Calculated properties

| compound | space group | functional | theoretical band gap [eV] |
|---|---|---|---|
| Co2PtNi2 | C2/m | HSE06 hybrid DFT | 0.00 |